Simulation summary

[DFT (r2SCAN)] SrSn2Ge2 (P-3m1): formation enthalpy = -0.26 eV per atom
[PBEsol+DMFT] Fe5GaAl4 (P4/mmm): highest long-lived on-site d-electron moment in the paramagnetic (PM) phase = 0.613 μ_B, largest instantaneous d-shell magnetic moment = 1.755 μ_B, mass enhancement m*/m = 1.744
[hybrid DFT (HSE06)] Nb10Mo (C2/m), neutral Nb vacancy (site 2 of 5), 33-atom cell: mean density of states in a window of roughly ±0.4 eV centred on E_F = 1.046 states/eV per atom
[r2SCAN+rVV10] Al5 Ni4 Ru1 (P4/mmm), (110) slab, 8.2-Å-thick slab: calculated E_g = 0.00 eV